Simulation summary

Ba3 Cu2 O5(010) slab (Immm), 8.1-Å-thick slab / BEEF-vdW (remark: doubtful: it includes the strain energy of another functional's geometry) / surface energy: 0.6 J m-2
Pd3Au (I4/mmm), (100) surface, 7.9 Å film / r2SCAN+SOC (remark: doubtful: it includes the strain energy of another functional's geometry) / surface energy: 1.6 J m-2
Al1 Ru3 Ta2(101) slab (P4/mmm), 11.8-Å-thick slab / r2SCAN+rVV10 / surface energy: 3.4 J m-2
Co3Ag2Al (C2/m), (100) surface, 12.2 Å film / SevenNet-0 (machine-learned potential) / surface energy: 1.6 J m-2
Ag1 Pt1(010) slab (Pmmn), 9.4-Å-thick slab / hybrid DFT (HSE06) (remark: doubtful: it includes the strain energy of another functional's geometry) / surface energy: 1.0 J m-2
Al1 As5 Ga2 In2(100) slab (I$\bar{4}$m2), 8.2-Å-thick slab / DFT (r2SCAN) / surface energy: 0.7 J m-2
CrIrNi (P21/m), (010) surface, 4.2 Å film / PET-OMat-S (machine-learned potential) / surface energy: 2.4 J m-2
Pb4 Se2 Sn1 Te3(010) slab (Imm2), 12.6-Å-thick slab / MACE-MPA-0 (machine-learned potential) / surface energy: 0.1 J m-2